DFT results

Within G₀W₀@r2SCAN, KMgHF2 in Pmma is found to have a theoretical direct–fundamental quasiparticle gap difference (G₀W₀, electron–hole interaction neglected) of 0.00 eV.
Within G₀W₀@r2SCAN, SrHg3Ti4O12 in P63/mcm is found to have a theoretical direct–fundamental quasiparticle gap difference (G₀W₀, electron–hole interaction neglected) of 0.19 eV.